DFT results

We ran DFT (PBEsol) on CsNa2O6RbTiZr in Amm2 and found that its heat of formation is -2.5 eV atom⁻¹. When Pb3Zn2S4Te in R3m is calculated with DFT (PBEsol), the heat of formation is -0.4 eV atom⁻¹. When At2BaH2O2Zn in Cm is calculated with hybrid DFT (HSE06), the heat of formation is -1.5 eV atom⁻¹. We ran DFT (r2SCAN) on IrSc2Sn in P4/mmm and found that its heat of formation is -0.9 eV atom⁻¹. We ran RPA@r2SCAN on AlNbO4 in Cmmm and found that its heat of formation is -3.0 eV atom⁻¹. We ran DFT (LDA) on Ni2CuIn in P4/mmm (remark: doubtful: it includes the strain energy of another functional's geometry) and found that its heat of formation is -0.1 eV atom⁻¹. When RbNa2H2F in I4/mmm is calculated with DFT (PBEsol), the heat of formation is -1.0 eV atom⁻¹. We ran DFT (PBEsol) on As2HfNi2 in P-3m1 and found that its heat of formation is -0.6 eV atom⁻¹. When Al2Ba3In3Pt3Zn in Cm is calculated with hybrid DFT (HSE06), the heat of formation is -0.7 eV atom⁻¹. When HfZn2 in P-3m1 is calculated with hybrid DFT (HSE06), the heat of formation is -0.1 eV atom⁻¹. We ran DFT (r2SCAN) on Al3As4GaMg4O4 in P1 and found that its heat of formation is -1.6 eV atom⁻¹. When F3Pb in Fm-3m is calculated with DFT (r2SCAN), the heat of formation is -2.3 eV atom⁻¹.